First-principles data

According to GGA-PBE, a (001) slab of C54-titanium disilicide (10.6 Å slab) has a density of states N(E) averaged over approximately EF ± 0.2 eV of 0.564 states/eV per atom.
At the WC level, a (10-10) slab of NiAs-type vanadium phosphide (5.3 Å slab) shows a density of states N(E) averaged over approximately EF ± 0.2 eV of 0.964 states/eV per atom.
At the GGA-PBE level, a (110) slab of B2 CoFe (space group Pm-3m) (10.0 Å slab) shows a density of states N(E) averaged over approximately EF ± 0.2 eV of 0.657 states/eV per atom, a spin polarisation in the vicinity of the Fermi level of -53.26 % and a highest spin moment of any atom of 2.863 μB.
According to GGA-PBEsol, V3B2 (space group P4/mbm) has a density of states N(E) averaged over approximately EF ± 0.2 eV of 0.369 states/eV per atom.